When intermetallic Ni₅Cu [P6̄m2] is calculated with DFT (PBEsol), the density of states within about 0.2 eV of the Fermi level is 1.677 states/eV per atom, the spin polarisation near the Fermi level is -77.59 % and the largest spin moment on one atom is 0.655 μB.
We ran GW (G₀W₀@PBE) on yttrium indium selenide (YInSe₃) [P2₁/m] and found that its computed band gap is 2.3 eV.
Measurements on bulk ZnTiO3 (R-3) find a band gap of 3.06 eV. We ran HSE06 hybrid DFT on the (101̄1) surface plane of ilmenite-type zinc metatitanate (film thickness 4.2 Å) and found that its computed band gap is 4.7 eV.
When a neutral vacant gold site (Va_Au) in intermetallic Ni₃Au₂CuSn₆ [P3̄m1] (36 atoms/cell) is calculated with OFR2, the density of states within about 0.4 eV of the Fermi level is 0.460 states/eV per atom.
We ran DFT-LDA on the (100) surface plane of intermetallic PdZn₃ [I4/mmm] (film thickness 7.4 Å) and found that its work function is 4.7 eV.
We ran r2SCAN meta-GGA on a substitutional iron impurity at the cobalt site (Fe_Co) (next to 6 Co and 8 Mn) in intermetallic Mn₄Co₅Ga [P4/mmm] (1/20 substitution) (remark: doubtful) and found that its lattice constant a is 2.854 Å, its lattice constant c is 14.23 Å, its mean distance from the doped site to its 14 nearest neighbours is 2.640 Å and its change in volume per atom is 0.443 %.
We ran DFT (PBEsol) on a substitutional nitrogen impurity at the oxygen site (N_O) (site 2 of 5) in lutetium scandium hafnium oxide (LuScHfO₅) [Cmc2₁] (1/20 substitution) and found that its substitution energy is 5.6 eV.
We ran DFT (PBEsol) on hafnium titanium aluminum nitride (HfTi₂AlN) [Cmcm] and found that its density of states within about 0.4 eV of the Fermi level is 0.566 states/eV per atom.
We ran rev-vdW-DF2 on the (110) surface plane of PtPS [P2₁3] (film thickness 8.2 Å) and found that its density of states within about 0.2 eV of the Fermi level is 0.324 states/eV per atom.
We ran r2SCAN+D3(BJ) on a neutral aluminum-on-selenium antisite (Al_Se) (site 3 of 8) in indium gallium aluminum selenide (InGa₂AlSe₄) [P3m1] (48-site supercell, all Δμ = 0 relative to the elemental phases) and found that its defect formation energy is 3.7 eV.
When a substitutional cobalt impurity at the germanium site (Co_Ge) in stannite copper zinc germanium selenide (1/4 substitution) is calculated with r2SCAN meta-GGA (remark: doubtful: the moment doesn't fit the electron count, so bands are partly filled on this k-mesh), the net spin moment of the cell is 2.214 μB and the largest spin moment on one atom is 2.204 μB.
We ran r2SCAN+SOC on the (101) surface of Ti3MoCu2 [P4/mmm] (11.8 Å film) and found that its work function is 4.0 eV.
When Ni₉Si₂Sb [P4/mmm] is calculated with DFT (PBEsol), the energy of formation is -0.4 eV/atom.
We ran DFT-LDA on hafnium ruthenium platinum silicide (HfRuPtSi₂) [I4̄m2] (remark: doubtful: it includes the strain energy of another functional's geometry) and found that its energy of formation is -0.8 eV/atom.
We ran r2SCAN meta-GGA on the (101̄0) surface plane of intermetallic Mn₅Ir [P6̄2m] (film thickness 11.3 Å) and found that its work function is 4.4 eV.
We ran r2SCAN+D3(BJ)-ATM on the (010) surface plane of YHOS [P2₁/m] (film thickness 7.7 Å) and found that its surface energy is 0.9 J/m2.
When the (010) surface plane of cobalt hafnium germanide (Co₂Hf₃Ge₄) [C2/m] (film thickness 7.9 Å) is calculated with HSE06 hybrid DFT, the density of states within about 0.2 eV of the Fermi level is 0.282 states/eV per atom, the spin polarisation near the Fermi level is -2.83 % and the largest spin moment on one atom is 1.778 μB.
We ran PET-MAD-S 1.6 (machine-learned potential) on intermetallic V₅Ru₆Zn [Cmmm] and found that its lowest optical phonon at the zone centre (negative if imaginary) is 100.4 cm⁻¹.
When the (100) surface plane of rhodium platinum germanide (RhPtGe₂) [Pmn2₁] (film thickness 9.1 Å) is calculated with DFT (PBEsol), the work function is 4.8 eV.
We ran DFT (PBEsol) on a substitutional lead impurity at the gallium site (Pb_Ga) in full-Heusler Co₂MnGa (1/8 substitution) (remark: doubtful) and found that its net spin moment of the cell is 33.65 μB.
When a neutral Zr-on-Sn antisite (site 1 of 2) in Zr2TiSn2Se10 [P3m1] (45-atom cell, from the pure elements) is calculated with rVV10, the defect formation energy is -2.5 eV.
We ran WC on the (001) surface of K3WS4 [I-43m] (15.2 Å film) and found that its work function is 3.1 eV.
When a neutral vacant iodine site (Va_I) (1-fold site) in manganese iodide (MnI₄) [P1̄] (supercell of 30 atoms, under manganese-rich conditions) is calculated with r2SCAN+rVV10 (remark: doubtful: it includes the strain energy of another functional's geometry), the defect formation energy is -0.4 eV.
We ran r2SCAN meta-GGA on lanthanum yttrium phosphide (LaYP₂) [R3̄m] and found that its lattice constant a is 4.156 Å and its lattice constant c is 20.36 Å.